- intermetallic CaLaGa3 (#63): DFT (r2SCAN) shear modulus 42.1 GPa, Young's modulus 101 GPa, Poisson ratio 0.20, density 5.17 g/cm³, hydrostatic bulk modulus 55.9 GPa, universal anisotropy index 0.15